{"formula": "amorphous In-Ga mixed oxide with a molar In-to-Ga ratio of 1:2", "case": "O atom (bonded to 1 In and 2 Ga; 3.76 Å from the defect) at interstitial H (charge +1; as a hydroxyl; nearest metals Ga at 2.3 Å, In at 2.5 Å, In at 2.5 Å, Ga at 2.7 Å and Ga at 2.9 Å)", "xc": "DFT-r2SCAN", "remark": "not checked against measurements; a learned potential made the glass; without the cell's charged background, about 0.2 eV higher per unit of positive charge; with the core hole its sign may differ", "initial-state oxygen 1s core-electron binding energy minus its mean value in the film without defects [eV]": 0.36, "initial-state ΔBE(O 1s) vs. the same atom without the defect [eV]": -0.02}
{"formula": "clean Ru(0001) surface", "case": "reaction RuO4 → RuO3* + O* at a full inhibitor layer of benzenethiol (bound by PhSH → C6H5* + S* + ½ H2; 1.9 per nm²), supercell area 1.57 nm², p_gas = 10 Pa", "xc": "transition-state theory on r²SCAN+rVV10", "remark": "not checked against measurements; other bonds change too; with estimated vibrations", "log₁₀ of the net reaction rate per surface site (s⁻¹) at 150 °C, side reactions ignored": 4.3, "log₁₀ of the net reaction rate per surface site (s⁻¹) at 250 °C, side reactions ignored": 4.3, "log₁₀ of the net reaction rate per surface site (s⁻¹) at 350 °C, side reactions ignored": 4.2}
{"formula": "gaseous PF4", "case": "name: phosphorus tetrafluoride", "xc": "binary-encounter-Bethe (BEB) theory on Hartree-Fock orbitals with an ωB97M-V threshold", "remark": "not checked against measurements", "Maxwellian EII rate coefficient at kT_e = 2 eV [m³/s]": 3e-17, "Maxwellian EII rate coefficient at kT_e = 3 eV [m³/s]": 2.8e-16, "Maxwellian EII rate coefficient at kT_e = 5 eV [m³/s]": 2.6e-15, "Maxwellian EII rate coefficient at kT_e = 10 eV [m³/s]": 2.1e-14}
{"formula": "silicon", "case": "zinc interstitial defect (Zn_i), q = +1, 1 unpaired spin, without phonon-carrier scattering", "xc": "PBEsol (partly with r²SCAN force constants) + T-matrix and Boltzmann transport", "remark": "the same calculation in r2SCAN missed its lab check on dopants that give free carriers; leaves out scattering by the defect's spin or reorientation", "defect concentration for a 10% reduction in lattice thermal conductivity at 300 K [cm⁻³]": 4.2e+18, "defect concentration for a 50% reduction in lattice thermal conductivity at 300 K [cm⁻³]": 9.7e+19}
{"formula": "substitutional H on an O site in amorphous indium gallium oxide (In/Ga = 3/1)", "case": "-1 charge state, H–Ga and H–In bond lengths 1.64 and 2.25 Å, shortest H···O distance 2.69 Å", "xc": "DFT-r2SCAN", "remark": "a learned potential made the glass; this method's wavenumbers just missed their lab check", "highest H vibrational frequency in the harmonic approximation [cm⁻¹]": 1584, "Bader charge on H [e]": -0.49}
{"formula": "bare, unpassivated (10-10) AlN", "case": "C atom (in C2H7Si; bonded to 3 H and Si; one of 2 alike) of reacted SiHMe3 (split into C2H7Si (on Al and N) and CH3 (on Al)), adsorbate coverage of 1.08 per nm²", "xc": "r²SCAN+rVV10", "remark": "other products may be lower", "bond distance R(C–H) [Å]": 1.09, "bond distance R(C–Si) [Å]": 1.86, "height along the surface normal, measured from the adsorbate-free slab's topmost heavy atom [Å]": 2.8}
{"formula": "hydroxylated m-ZrO2(-111) with 4.5 bridging OH/nm²", "case": "reaction MoCl5 → MoCl4* + Cl* at a full inhibitor layer of acetylacetone (enol) (bound by Hacac + OH* → C5H7O2* + H2O; 3.0 per nm²), less one molecule per cell,, 1.33 nm² of surface per supercell", "xc": "rev-vdW-DF2//r²SCAN+rVV10", "remark": "not checked against measurements; the reference layer relaxed to a lower form", "adsorbed-product state energy with respect to the isolated reactants [eV]": -1.52}
{"formula": "gaseous Ni(OH)(acac)", "case": "name: (acetylacetonato)(hydroxo)nickel", "xc": "r²SCAN-D4//ωB97X-D3(BJ)", "remark": "not checked against measurements; a ground state's spin is unsure", "adiabatic ionization energy (AIE) [eV]": 8.41}
{"formula": "La,Ta-codoped polar orthorhombic HfO2 (Pca2₁) with 6.25% La and 6.25% Ta on the cation sites", "case": "(001) layer strained biaxially by -2%, random alloy modelled by a single Hf28La2Ta2O64 SQS, no domain walls, long axis as 1 and polarization direction as 3, fluorite taken as the nonpolar reference", "xc": "DFT-PBEsol", "remark": "not checked against measurements", "C11 [GPa]": 427, "C22 [GPa]": 398, "C33 [GPa]": 402, "C23 [GPa]": 154, "C13 [GPa]": 145, "C12 [GPa]": 192}
{"formula": "structurally reorganized variant of NH2- and NH-bearing amorphous Si3N4", "case": "recoil ejection of Si(NH2) from the surface, 15.18 eV of recoil energy imparted along the outward normal to the entire Si(NH2) moiety, attached via 3 Si–N bonds with its Si lying 2.25 Å beneath the topmost atom, 1.16 nm² simulation cell, 0 K, single run", "xc": "r²SCAN molecular dynamics", "remark": "a learned potential made the glass", "surface-normal KE of Si(NH2) at 132.42 fs [eV]": 0.25, "surface-normal KE of Si(NH2) at 186.79 fs [eV]": 0.32}
{"formula": "rutile tin dioxide", "case": "magnesium incorporated on the tin sublattice (MgSn), q = -2, defect density 1×10²⁰ cm⁻³, without phonon-carrier scattering, orientational average", "xc": "r²SCAN + T-matrix and Boltzmann transport", "remark": "this method missed its lab check on dopants that give free carriers", "κ_L (300 K, defect mass perturbation only) [W m-1 K-1]": 40.5}
{"formula": "aqueous cleavage of the Si-Ge bond of Si(OSiH3)2(GeH3)-GeH3 (a cluster model of SiGe under its native oxide) by F⁻", "case": "3 additional explicit water molecules, 1 M etchant, associative mechanism", "xc": "r²SCAN-D4/SMD//B3LYP-D4", "remark": "this method missed its lab check; rough, as its top isn't a saddle; ωB97M-V's barriers for Ge and SiGe are far above those from measured etch rates", "ΔG‡(25 °C, largest rise from reactants or any earlier minimum) [kJ mol⁻¹]": 40.5, "common logarithm of the transition-state theory (TST) rate per bond per second in 1 molar etchant at 25 °C": 5.7}